normal spinel magnesium aluminate, potassium-on-aluminum substitution by DD-RSH-CAM -> nearest-neighbour distance d<sub>NN</sub> of K (neighbour: O), charge -1 2.27 Å, displacement of K from the lattice site in charge state -1 0.10 Å, nearest-neighbour distance d<sub>NN</sub> of K (neighbour: O), charge -2 2.34 Å, displacement of K from the lattice site in charge state -2 0.00 Å